ordered Mg₀.₄Cd₀.₆O in Imm2
functional: MS-PBEl
mean atomic volume: 15 Å³/atom

K₃InNb₂O₈ in P-3m1
functional: DFT-PBEsol
compression modulus: 46 GPa